1. YIr2P2(100) surface [P4/nmm, #129], 8.2 Å film: HSE06 theoretical E_gap 0.00 eV
2. ZrPd2Al5 [I4/mmm]: HSE06 theoretical E_gap 0.00 eV